DFT results

Au2O3Se3S (P21/m, No. 11) | r2SCAN+rVV10 | net spin moment 0.0 μB/atom
IrTaO4 (Cmmm, No. 65) | r²SCAN | net spin moment 0.0 μB/atom
Cu2NbO3 (Pc) | r²SCAN (remark: the magnetic order is undecided) | net spin moment 0.0 μB/atom
orthorhombic nickel monosilicide (Pnma, No. 62) | r²SCAN | net spin moment 0.0 μB/atom
MgZnNiPtS4 (P42nm, No. 102) | r²SCAN | net spin moment 0.0 μB/atom
BaAl2ZrO6 (Pbcn) | r²SCAN | net spin moment 0.0 μB/atom
Na7LiCd4SnGe3S16 (P1, No. 1) | r2SCAN+rVV10 | net spin moment 0.0 μB/atom
ScW (Fd-3m) | r²SCAN | net spin moment 0.0 μB/atom
RbNa2P (Fm-3m, No. 225) | LAK | net spin moment 0.0 μB/atom
Ge3As6S (C2/m, No. 12) | r2SCAN+rVV10 | net spin moment 0.0 μB/atom
Sc2Ag3Sb3 (R3c) | r²SCAN | net spin moment 0.0 μB/atom
AlB2P3 (Imm2, No. 44) | r²SCAN | net spin moment 0.0 μB/atom
Y2Sc3Ni3 (C2/m) | r²SCAN (remark: the magnetic order is undecided) | net spin moment 0.1 μB/atom
VNiC (Pma2, No. 28) | r²SCAN (remark: the magnetic order is undecided) | net spin moment 0.2 μB/atom
Al2NbVTe6 (P-1, No. 2) | r2SCAN+rVV10 | net spin moment 0.0 μB/atom
Zn2ScAlSeS4 (R3m) | optB86b-vdW | net spin moment 0.0 μB/atom